Calculations on calcite-type CMnO3 (ε_[0001] = -1%, uniaxial) with r2SCAN yield a mean ε_trans of 0.261 %.

With r2SCAN, we obtain for Ba6GeO2Si (space group I-42m, No. 121) (ε_[110] = -1.5%, uniaxial) a mean ε_trans of 0.352 %.

With r2SCAN, we obtain for Hf4RhZr (space group P4/mmm, No. 123) (ε_[001] = +1%, uniaxial) a mean ε_trans of -0.347 %.

Calculations on In2AlGaSe6 (space group R3m) (+1.5% uniaxial strain along [11-20]) with r2SCAN+D3(BJ) yield a mean ε_trans of -0.435 %.

With r2SCAN, we obtain for B11 AgTi (ε_[110] = +1.6%, uniaxial) a mean ε_trans of -0.627 %.

Calculations on FeMn2Pd2Pt (space group P4mm, No. 99) (ε_[110] = +3%, uniaxial) with r2SCAN (remark: not the ground state) yield a mean ε_trans of -0.817 %.

Calculations on rutile O2V (space group P4_2/mnm, No. 136) (ε_[110] = +1.2%, uniaxial) with r2SCAN yield a mean ε_trans of -0.164 %.

Calculations on CoSn2 (space group I4/mcm) (-0.75% uniaxial strain along [001]) with r2SCAN yield a mean ε_trans of 0.168 %.

Calculations on Cd3Hg2S8Zn3 (space group P3m1, No. 156) (ε_[0001] = -1.5%, uniaxial) with r2SCAN yield a mean ε_trans of 0.510 %.

Calculations on Mo2O8PbSr (space group I-4, No. 82) (ε_[001] = +0.8%, uniaxial) with HSE06 yield a mean ε_trans of -0.213 %.

With HSE06+D3, we obtain for Pt5S8Se2 (space group P-3m1, No. 164) (ε_[1-100] = +2%, uniaxial) a mean ε_trans of -1.178 %.

Calculations on Ti2SnS3Se3 (space group P3m1) (-1% uniaxial strain along [1-100]) with r2SCAN+rVV10 yield a mean ε_trans of 0.243 %.

Calculations on Bi8Te3 (space group R-3m, No. 166) (ε_[0001] = -3%, uniaxial) with r2SCAN+D3(BJ) yield a mean ε_trans of 0.797 %.

Calculations on BeMn3Te4 (space group P-4m2, No. 115) (ε_[110] = +1.5%, uniaxial) with r2SCAN yield a mean ε_trans of -0.570 %.

Calculations on Mn3NbTi2 (space group P4/mmm, No. 123) (ε_[001] = -2.25%, uniaxial) with r2SCAN yield a mean ε_trans of 0.551 %.

With PBEsol, we obtain for Co3Y (space group R-3m, No. 166) (ε_[0001] = +2.4%, uniaxial) a mean ε_trans of -0.762 %.

Calculations on Al2MoTi3 (space group P-3m1, No. 164) (ε_[0001] = -1.5%, uniaxial) with r2SCAN yield a mean ε_trans of 0.295 %.

Calculations on ilmenite-type ZnSnO3 (space group R-3) (-1% uniaxial strain along [0001]) with HSE06 yield a mean ε_trans of 0.210 %.

Calculations on BGa4In3Sb8 (space group P3m1, No. 156) (ε_[11-20] = -1.2%, uniaxial) with r2SCAN yield a mean ε_trans of 0.281 %.

With HSE06, we obtain for BaSn2Te3 (space group P-3m1, No. 164) (ε_[0001] = -1.2%, uniaxial) a mean ε_trans of 0.439 %.

Calculations on Ti4SnSiC2 (space group P-6m2) (-1% uniaxial strain along [11-20]) with r2SCAN yield a mean ε_trans of 0.224 %.

With PBEsol, we obtain for AlC2Cr2Ti (space group P6_3/mmc, No. 194) (ε_[0001] = +2%, uniaxial) a mean ε_trans of -0.656 %.

Calculations on MoNbS8W2 (space group P3m1, No. 156) (ε_[1-100] = -1.2%, uniaxial) with r2SCAN+rVV10 yield a mean ε_trans of 0.249 %.

Calculations on AgTi2 (space group I4/mmm, No. 139) (ε_[001] = -1.5%, uniaxial) with r2SCAN yield a mean ε_trans of 0.643 %.